Computed values

Sc2AsTe (space group R-3m) / WC / near-Fermi-level density of states (DOS, window half-width ≈ 0.2 eV) 0.481 states/eV per atom / Fermi-surface average of vF 4.520 10⁵ m/s
LuRu (space group Pm-3m, cubic) / LDA / near-Fermi-level density of states (DOS, window half-width ≈ 0.2 eV) 1.002 states/eV per atom / Fermi-surface average of vF 5.092 10⁵ m/s
Cu2In3Bi2 (space group C2/m) / optPBE-vdW / near-Fermi-level density of states (DOS, window half-width ≈ 0.2 eV) 0.378 states/eV per atom
rock-salt TaC (space group Fm-3m), -1.2% biaxial strain in the (111) plane / LAK / near-Fermi-level density of states (DOS, window half-width ≈ 0.2 eV) 0.287 states/eV per atom / Fermi-surface average of vF 10.47 10⁵ m/s / E_strain 7.109 meV atom⁻¹ / mean in-plane stress (negative in compression) -8.339 GPa
TaCrIr6 (space group P4/mmm) / MS0 / near-Fermi-level density of states (DOS, window half-width ≈ 0.2 eV) 0.589 states/eV per atom / electron spin polarization in an energy window around EF 23.10 % / largest single-site spin moment (m_max) 2.093 Bohr magnetons
MnCo (space group Pm-3m, cubic) / WC / near-Fermi-level density of states (DOS, window half-width ≈ 0.2 eV) 0.882 states/eV per atom / Fermi-surface average of vF 3.257 10⁵ m/s / electron spin polarization in an energy window around EF 80.99 % / largest single-site spin moment (m_max) 2.683 Bohr magnetons
Co3PtGe4 (space group C2/m, monoclinic), lattice fixed to that of Co3NiGe4 / LDA / near-Fermi-level density of states (DOS, window half-width ≈ 0.2 eV) 0.467 states/eV per atom
Cd4SnSe5 (space group I4/mmm, tetragonal) / r2SCAN+D3(BJ) / near-Fermi-level density of states (DOS, window half-width ≈ 0.2 eV) 0.121 states/eV per atom
HfCo3B2 (space group P6/mmm), on the lattice of VCo3B2 / HSE06 / near-Fermi-level density of states (DOS, window half-width ≈ 0.2 eV) 0.168 states/eV per atom / electron spin polarization in an energy window around EF 50.95 % / largest single-site spin moment (m_max) 0.478 Bohr magnetons
CeSi2 (space group I41/amd) / PBEsol+U / near-Fermi-level density of states (DOS, window half-width ≈ 0.2 eV) 1.593 states/eV per atom
CaRhCoP2 (space group I-4m2, tetragonal), under 16 GPa pressure / r2SCAN / near-Fermi-level density of states (DOS, window half-width ≈ 0.2 eV) 0.425 states/eV per atom / electron spin polarization in an energy window around EF 19.96 % / largest single-site spin moment (m_max) 0.760 Bohr magnetons
Pt5CuZn4 (space group P4/mmm) / MS0 / near-Fermi-level density of states (DOS, window half-width ≈ 0.2 eV) 0.274 states/eV per atom